First-principles data

When CsCdHgGaSe4 in C2 is calculated with r2SCAN+D4 (remark: doubtful: it includes the strain energy of another functional's geometry), the formation energy is -0.7 eV/atom.